Calculated properties

[scalar-relativistic r2SCAN] an isolated pair of neutral Li and B atoms, lowest electronic state found, positive if the B end is positive: dipole at 0.6 Å internuclear separation = -2.80 D, dipole at 0.7 Å internuclear separation = -3.22 D, dipole at 0.8 Å internuclear separation = -3.50 D, dipole at 0.9 Å internuclear separation = -3.58 D, dipole at 1 Å internuclear separation = -3.53 D, dipole at 1.1 Å internuclear separation = -3.43 D
[r2SCAN on r2SCAN+rVV10 geometries] α-cristobalite SiO2(101) with 4.9 single silanols per nm², N atom (in C6H17HfN2; bonded to 2 C and Hf; one of 2 alike) of the adsorbed product of the step O-Hf(NEtMe)3* + H2 → O-HfH(NEtMe)2* + HNEtMe (earlier: Hf(NEtMe)4 binds at O-H and loses NEtMe as HNEtMe), coverage 0.61 per nm² (remark: the product may have lower forms): atoms-in-molecules (AIM) charge on N in the ground state = -1.29 e, QTAIM charge of N in the presence of the core hole, including the hole's charge = -1.19 e, Bader electrons gained by the adsorbate upon core-hole creation (overestimates the charge transfer) = 0.12, initial-state N 1s CLS range over like atoms (max − min) = 0.08 eV
[transition-state theory on rev-vdW-DF2//r2SCAN+rVV10] bare Ru(0001) surface, reaction HexSH → C6H13S* + H* (by S-H scission; HexSH = hexanethiol), 1.01 nm² cell, gas at 10 Pa (remark: this method missed its lab check on sticking probabilities; a lower path may exist; with estimated vibrations): log10 of the forward rate constant from the adsorbed state (s⁻¹) at 250 °C = 10.8
[scalar-relativistic Hartree-Fock] isolated neutral Rh–W atom pair, lowest electronic state found, relative to the separate atoms (remark: not checked against measurements): interaction potential at an internuclear distance of 0.4 Å = 7538.2 eV, interaction potential at an internuclear distance of 0.45 Å = 5225.8 eV, interaction potential at an internuclear distance of 0.5 Å = 3679.6 eV, interaction potential at an internuclear distance of 0.6 Å = 1969.7 eV, interaction potential at an internuclear distance of 0.7 Å = 1124.5 eV, interaction potential at an internuclear distance of 0.8 Å = 655.0 eV
[r2SCAN+rVV10] free-standing θ-Al2O3(100) slab (C2/m) with 6 cation layers, indexed on a 11.8 × 2.9 × 5.6 Å cell, at -2% biaxial strain, bare (remark: not checked against measurements; the k-mesh can miss a band edge): average ionization potential of the two surfaces = 7.24 eV, electron affinity χ (two-surface average) = 1.77 eV, calculated band-gap energy (counting any surface states) = 5.46 eV
[r2SCAN ΔSCF on r2SCAN+rVV10 geometries] (0001)-oriented β-Si3N4 with surface concentrations of 6.0 × 10¹⁴ NH2/cm² and 6.0 × 10¹⁴ NH/cm², Cl atom (in Cl4H5HfN3Ta; bonded to Ta; Cl-Ta 2.40 Å) of the adsorbed product of the step Hf-N-H* + TaCl5 → Hf-N-TaCl4* + HCl (earlier: HfCl4 binds at N-H and loses Cl as HCl, then NH3 replaces the grafted group's Cl with NH2, releasing HCl (three times)), coverage 0.67 per nm² (remark: its lab check passed, but had no case like this; the product may have lower forms): Cl 2p3/2 binding energy (referenced to the vacuum level of the adsorbate-free surface, calibrated to one measured line) = 201.25 eV
[r2SCAN ΔSCF on r2SCAN+rVV10 geometries] a-InGaZnO4 functionalized with OH at 6.9 groups/nm², Cl atom (bonded to B) of intact adsorbed BCl3, coverage 0.86 per nm² (remark: its lab check passed, but had no case like this; one small patch, and a learned potential made the glass; the surface is metastable, as it has a lower form; a bond of the surface opens): Cl 2p3/2 binding energy (referenced to the vacuum level of the adsorbate-free surface, calibrated to one measured line) = 204.07 eV
[r²SCAN] cubic CdTe [F-43m], in tension along [110], other stresses relaxed: strain perpendicular to both the pulling direction and [001] at 26.2% axial extension = 1.3 %, strain perpendicular to both the pulling direction and [001] at 27.5% axial extension = 1.0 %
[r2SCAN-D4//ωB97X-D3(BJ)] ligand-exchange pathway from SiCl4 + Si2H6 to SiHCl3 + SiH3SiH2Cl in the gas phase (remark: not checked against measurements): enthalpy of activation at 298 K (singlet pathway, from separated reactants) = 170.0 kJ/mol
[ωB97M-V/SMD//B3LYP-D4] the aqueous cleavage of the Si-C bond of Si(OH)3-CH3 (a cluster model of a low-k organosilicate) by water (helped by NH3), 3 further explicit waters, etchant at 1 mol/L, associative path (remark: this method missed its lab check; the change with temperature is unreliable): Gibbs free energy barrier at 80 °C (largest rise from the reactants or any preceding minimum) = 173.4 kJ/mol, log10 k (Eyring, per bond, k in s⁻¹, 80 °C, 1 M etchant) = -12.8
[one-shot HSE06 on r2SCAN+rVV10 orbitals and geometries] free-standing (111) slab of polar orthorhombic (Pca21) ZrO2 with 3 cation layers, polar axis c, with 4 H2O taken up on each face per 46 Å² cell (remark: this method missed its lab check; some molecules are loosely bound and turn easily; sensitive to the arrangement of H; the k-mesh can miss a band edge): ionisation potential from the bulk valence band maximum at the positively polarised face = 6.34 eV, ionization energy from the bulk VBM at the negative polar surface = 6.84 eV
[ωB97X-D3(BJ)] gaseous AsCl2(SH), name: dichloro(sulfanyl)arsine: Hirshfeld charge of the arsenic atom = 0.30 e, minimum Hirshfeld atomic charge q(Cl) = -0.15 e, most positive chlorine Hirshfeld atomic charge = -0.12 e, net charge on the sulfhydryl group from Hirshfeld population analysis = -0.04 e
[HSE06-D3(BJ)//r2SCAN+rVV10] hydrogen-passivated (2×1) reconstruction of the silicon (001) surface, outside the reaction site, reaction Si3H8(g) → Si2H5* + SiH3* (dissociative adsorption; Si2H5 goes to the Si atom and SiH3 to the Ge atom) at neighbouring atoms of two dimers in one row (bare Si and bare Ge), 2.36 nm² cell (remark: r2SCAN+rVV10 missed its lab check on barriers; a lower path may exist): activation energy from the adsorbed state = 0.37 eV, saddle-point energy relative to the separated reactants = -0.52 eV, activation energy of the reverse reaction = 2.31 eV, overall barrier height, largest energy difference between any state and a later, higher one = 0.37 eV
[ωB97X-D3(BJ)] gaseous ReOF3⁻, doublet, anion of: trifluorooxorhenium: largest F–Re–O bond angle = 180 °
[transition-state theory on HSE06-D3(BJ)//r2SCAN+rVV10] Si(001)-(2×1):H, reaction SiHCl3(g) + H* → SiHCl2* + HCl(g) (exchange with a surface group; the two bonds swap partners) at a surface Si atom, 2.36 nm² cell (remark: not checked against measurements): log10 of the rate constant in s⁻¹ from the adsorbed state at 800 °C = 4.0, log10 of the rate constant in s⁻¹ from the adsorbed state at 1000 °C = 5.4
[r2SCAN ΔSCF on r2SCAN+rVV10 geometries] hydroxylated anatase TiO2(001) at a terminal OH coverage of 4.7 nm⁻², Ti atom (in C6H15O3Ti; bonded to 3 O, and to 2 O of the surface) of the adsorbed product of the step O-Ti(OiPr)3* + H2O → O-Ti(OH)(OiPr)2* + iPrOH (earlier: Ti(OiPr)4 binds at O-H and loses OiPr as iPrOH), coverage 0.78 per nm² (remark: not checked against measurements; the real surface's full reconstruction is left out; the product may have lower forms; less sure for a transition metal in a compound): core-level Ti 2p3/2 binding-energy shift (relative to Ti bonded to 4 O in gaseous Ti(OiPr)4) = 0.73 eV, initial-state part of the Ti 2p3/2 shift (relative to Ti bonded to 4 O in gaseous Ti(OiPr)4) = 1.79 eV, final-state (screening) part of the Ti 2p3/2 shift (relative to Ti bonded to 4 O in gaseous Ti(OiPr)4) = -1.06 eV